Crystal  Space group  System  Functional  Result
ordered Si0.5Ge0.5  Cm  -  HSE06  calculated smallest direct gap 0.929 eV
Al15 Ge5 La3 O37  Cc  -  HISS  calculated smallest direct gap 5.090 eV
MoS2  P-6m2  -1.5% biaxial strain in the (0001) plane  DD-RSH-CAM  calculated smallest direct gap 2.571 eV
Bi2 Ca1 O6 Ti1  P-6m2  same cell size and shape as CaBi2HfO6  HSE06  calculated smallest direct gap 1.589 eV
Ga1 I1 O6 Pb1  P312  -  TASK  calculated smallest direct gap 3.261 eV
ordered Zn0.6Hg0.4S0.2Te0.8  R3m  same cell size and shape as Cd3Hg2STe4  HISS  calculated smallest direct gap 0.672 eV
I6 K2 Te1  R-3  -  HSE06+D3  calculated smallest direct gap 2.493 eV; shear modulus (Hill average) 3.52 GPa; Young's modulus (Hill average) 9.38 GPa; elastic constant C11 15.47 GPa; elastic constant C12 7.65 GPa; elastic constant C13 6.67 GPa
LuScH4F2  I4/mmm  -  TASK  calculated smallest direct gap 4.123 eV
Al2 In1 N4 Y1  P3m1  -3% (0001) biaxial strain  evGW@r2SCAN  calculated smallest direct gap 2.599 eV
Mg1 Mo1 N2  P6_3/mmc  -  GW (G₀W₀@HSE06)  calculated smallest direct gap 2.430 eV
Ge1 Mg1 S3  C2/c  -  r2SCAN0  calculated smallest direct gap 3.562 eV
C10H4Cl4N2O2  C2/c  at 1.5 GPa  r2SCAN  calculated smallest direct gap 2.904 eV